Q: What does r²SCAN+rVV10 give for an unsupported (011) nanosheet comprising 8 cationic layers of m-Hf0.5Zr0.5O2 (P21/c) (Hf and Zr alternating plane by plane, 1 surface O swapped for 2 F apiece on each side of a cell of area 38 Å²) (remark: not checked against measurements)?
A: The effective coordination number in cation layer 7 (counted from the face with the higher vacuum level) is 6.7 and the effective coordination number in cation layer 8 (counted from the face with the higher vacuum level) is 5.8.